Compound, Symmetry, System, Theory, Formation energy [eV]
ordered Si0.5Ge0.5, P6_3mc, "neutral interstitial Li (Li_i), 32-atom host supercell, Si-rich regime", PET-MAD-S 1.6 (machine-learned potential), -0.2